Calculated properties

[DFT-PBEsol] monoclinic Au3Cu3Ni2 (#10) (remark: doubtful: it includes the strain energy of another functional's geometry): energy of mixing ΔE_mix (reference states: NiCu3 and NiAu3, both in space group R-3m) = -27.76 meV per atom
[DFT (LDA)] monoclinic Au5CuNi2 (#10): energy of mixing ΔE_mix (reference states: NiCu3 and NiAu3, both in space group R-3m) = 19.96 meV per atom